Task: estimate the r2SCAN meta-GGA result for Sc₂TeS (R3m).
Answer: heat of formation -1.72 eV per atom

Q: What does r2SCAN+U give for NbV3O8 (Cmmm)?
A: The heat of formation is -2.64 eV per atom.

Q: What does r2SCAN+rVV10 give for Ba₂PrAlSe₅ (Cmc2₁)?
A: The heat of formation is -2.00 eV per atom.

Task: estimate the r2SCAN meta-GGA result for Gd(CN2)F (Cmcm).
Answer: heat of formation -1.82 eV per atom

Task: estimate the r2SCAN meta-GGA result for RaB₆ (Pm3̄m).
Answer: heat of formation -0.41 eV per atom

Task: estimate the r2SCAN meta-GGA result for Heusler GdCu₂In.
Answer: heat of formation -0.32 eV per atom

Task: estimate the r2SCAN meta-GGA result for Ho3Rh3Ga8 (Immm).
Answer: heat of formation -0.78 eV per atom

Task: estimate the r2SCAN meta-GGA result for NbCoRu₂ (Amm2).
Answer: heat of formation -0.08 eV per atom

Task: estimate the r2SCAN meta-GGA result for PbInIO6 (P312).
Answer: heat of formation -1.00 eV per atom

Q: What does HSE06+D3 give for ErOI (P4/nmm)?
A: The heat of formation is -2.98 eV per atom.

Q: What does r2SCAN meta-GGA give for La5Pt2Al3 (Cmcm)?
A: The heat of formation is -0.76 eV per atom.

Q: What does r2SCAN+rVV10 give for hexagonal GST-147?
A: The heat of formation is -0.12 eV per atom.
When GeSb4Te7 (P-3m1) is measured, the formation enthalpy is -135.32 kJ/mol (layered tetradymite-like, 298 K, silver-saturated, extrapolated from 455-505 K, EMF of galvanic cells).